Calculated properties

- Sm3Si6N11 [P4bm]: r²SCAN mass density 5.29 g cm⁻³, energy above the lowest-energy combination of other phases -51 meV atom⁻¹